Calculated properties

When the vapor-phase ligand metathesis of IrH(CO)4 with Al(CH3)3 giving Ir(CH3)(CO)4 and AlH(CH3)2 is calculated with ωB97X-D3(BJ), the Ir-H distance (reacting bond in the first reactant) is 1.62 Å, the Ir-H Mayer bond order (reacting bond in the first reactant) is 0.76, the Hirshfeld charge on the Ir in the first reactant is -0.02 e, the Al-C distance (reacting bond in the second reactant) is 1.96 Å, the Al-C Mayer bond order (reacting bond in the second reactant) is 1.05 and the Hirshfeld charge on the Al in the second reactant is 0.59 e.

When the (CH3)3CN adlayer on the Si-terminated (10-11) surface of hexagonal MoSi2 (1.78 nm² of surface per periodic cell) is calculated with RPBE//rev-vdW-DF2 (remark: not checked against measurements), the mean formation energy per adsorbate (0.6 per nm², against CH4(g), NH3(g) and H2(g)) is 3.55 eV, the mean formation energy per adsorbate (1.1 per nm², against CH4(g), NH3(g) and H2(g)) is 3.57 eV, the mean formation energy per adsorbate (1.7 per nm², against CH4(g), NH3(g) and H2(g)) is 3.50 eV, the mean formation energy per adsorbate (2.2 per nm², against CH4(g), NH3(g) and H2(g)) is 3.53 eV, the mean formation energy per adsorbate (2.8 per nm², against CH4(g), NH3(g) and H2(g)) is 3.76 eV and the mean formation energy per adsorbate (3.4 per nm², against CH4(g), NH3(g) and H2(g)) is 4.09 eV.

We ran RPBE//r2SCAN+rVV10 on the removal of one surface atom as GaCl3(g) on Cl-covered GaAs(110) at a coverage of 5.9 Cl atoms/nm², starting from the clean surface (simulation cell with a 1.35 nm² cross-section parallel to the surface) (remark: not checked against measurements; a rebuilt layer, which a real surface needn't reach; an upper bound) and found that its removal energy (at the easiest site found, with any ligands taken from the surface) is 2.54 eV.

We ran rev-vdW-DF2 on r2SCAN+rVV10 geometries on one HF molecule in organosilicate glass (SiCOH) with CH2 as a quarter of its bridges (modelled as Si32C16O48H32) (at one cell's lowest site, centred 2.44 Å from the nearest atom of the undisturbed glass, closest contact H to O 1.61 Å) (remark: not checked against measurements; the glass is a bond-switching model) and found that its solution energy (from the free gas, negative if bound) is -0.59 eV.

When an adlayer of RhCp on Si-terminated MnP-type RhSi(011) (axes b < a < c) (1.58 nm² of surface per periodic cell) is calculated with rev-vdW-DF2 (remark: not checked against measurements; the surface itself rearranges; a forced packing, past saturation), the mean formation energy per adsorbate (5.1 per nm², against Rh(s), CH4(g) and H2(g)) is 5.67 eV.

We ran transition-state theory on optB88-vdW//r2SCAN+rVV10 on the reaction [C4H10O3Si]H* + HfCl4 → [C4H10O3Si]HfCl3* + HCl at a full inhibitor layer of butyltrihydroxysilane (bound by Si(nBu)(OH)3 + NH2* → SiC4H11O3* + NH3; 3.4 per nm²), less one molecule per cell, on amorphous Si3N4 with surface densities of 4.3 NH2 and 4.3 NH per nm² (in-plane cell area 1.16 nm², pressure of the gas 10 Pa) (remark: not checked against measurements; its edge-sharing tetrahedra may be unusually reactive; no saddle was found; one patch of a glass that a learned potential made; the products lie above the transition state; the reference layer relaxed to a lower form; the slab has a lower form; with estimated vibrations) and found that its log10 of the net rate per site in s⁻¹, ignoring competing reactions (150 °C) is 3.4, its log10 of the net rate per site in s⁻¹, ignoring competing reactions (250 °C) is 4.1 and its log10 of the net rate per site in s⁻¹, ignoring competing reactions (350 °C) is 4.1.

When a 5-layer stack of MoS2 in AbA CaC AcA CaC AcA stacking (sites lettered from the bottom, anions in capitals) is calculated with rev-vdW-DF2 (remark: not checked against measurements), the mean electrostatic potential at layer 2's atoms minus layer 1's (from the bottom) is 69.9 mV, the mean electrostatic potential at layer 3's atoms minus layer 2's (from the bottom) is -0.2 mV, the mean electrostatic potential at layer 4's atoms minus layer 3's (from the bottom) is -0.1 mV and the mean electrostatic potential at layer 5's atoms minus layer 4's (from the bottom) is -8.7 mV.

When the reaction Ta-O + H2O → Ta-OH + H-O of one molecule with one Ta-O bond in amorphous Ta2O5 network (avg. over 3 typical bond sites) is calculated with r2SCAN+rVV10 (remark: this method missed its lab check on reaction energies; a learned potential made the glass; the search is unsure in glasses with a metal; at some sites the attacked bond doesn't fully break), the reaction energy (from the free gas and the empty glass, negative if favourable) is 0.07 eV.

When Sn on Hf's site in monoclinic HfO2 (P21/c) (net spin 1 μB at charge -1 and 0 μB at charge -2) is calculated with HSE06 (remark: one charge is never the lowest (negative U); the host also self-traps holes; such values missed their lab check), the emission width at 0 K (hole capture at charge -2) is 0.58 eV.

We ran r2SCAN-D4//ωB97X-D3(BJ) on the gas-phase DEA pathway of Mo(PF3)2 with Mo(PF3)⁻ as the ionic fragment and PF3 as the neutral fragment (remark: not checked against measurements; a ground state's spin is unsure) and found that its thermochemical threshold energy at 0 K is 0.77 eV.

When the reaction HCl(g) → HCl(surface, split or whole) on initially bare AlN(10-10), after adsorbing 6.5 HCl per nm² (0.93 nm² cell) is calculated with r2SCAN+rVV10 (remark: not checked against measurements), the mean reaction energy (from zero up to this coverage) is -3.25 eV and the mean reaction energy (from 4.3 per nm² up to this coverage) is -2.60 eV.

We ran r2SCAN-D4//ωB97X-D3(BJ) on the gas-phase dissociative ionization e⁻ + Zr(OEt)2 → Zr(OEt)⁺ + OEt + 2 e⁻ (remark: not checked against measurements; a ground state's spin is unsure; a structure keeps a stray imaginary mode) and found that its thermochemical threshold energy at 0 K is 10.52 eV.

When polar orthorhombic HfO2 (space group Pca2_1) with 3.12% of the cations replaced by Al and 3.12% by Nb (zero pressure, one Hf30AlNbO64 SQS) is calculated with HSE06 (remark: not checked against measurements), the mean optical permittivity is 4.44.

We ran scalar-relativistic r2SCAN on a free pair of neutral rubidium and tungsten atoms (most stable electronic state found within the spin-unrestricted approach) and found that its expectation value of S² (2.4 Å apart) is 8.83, its expectation value of S² (2.6 Å apart) is 8.84 and its expectation value of S² (2.8 Å apart) is 8.85.

When the aqueous speciation reaction [Sn(OH)4(H2O)2] + H3PO4 = [Sn(H2PO4)(OH)3(H2O)2] + H2O (ligand, in any protonation state: phosphate) is calculated with ωB97M-V/SMD//B3LYP-D4 with 12 explicit outer waters (remark: not checked against measurements, and ωB97M-V/SMD's mean absolute error on binding constants is 1.8 log units), the log10 of the equilibrium constant at 25 °C is 3.8 and the standard Gibbs energy of reaction at 25 °C is -21.6 kJ/mol.

We ran transition-state theory on HSE06-D3(BJ)//r2SCAN+rVV10 on the reaction O-H* + Hf(NMe2)4 → O-Hf(NMe2)3* + HNMe2 (Hf(NMe2)4 = tetrakis(dimethylamido)hafnium) at a full inhibitor layer of (dimethylamino)trimethylsilane (bound by SiMe3(NMe2) + H* → SiC3H9* + C2H7N; 2.7 per nm²), less one molecule per cell, on amorphous MoO3 with 4.1 OH per nm² (a model of molybdenum's native oxide) (1.46 nm² cell, gas at 10 Pa) (remark: not checked against measurements; from a constrained structure, not a true saddle; its electronic state is in doubt; one patch of a glass that a learned potential made; the true top may be higher; with estimated vibrations) and found that its Arrhenius activation energy of the reaction from the adsorbed state (250 °C) is 0.56 eV, its log10 of the rate constant of the reaction from the adsorbed state in s⁻¹ (250 °C) is 7.3, its log10 of the reverse rate constant in s⁻¹ (250 °C) is 6.2 and its log10 of the reaction probability per collision (250 °C) is -1.9.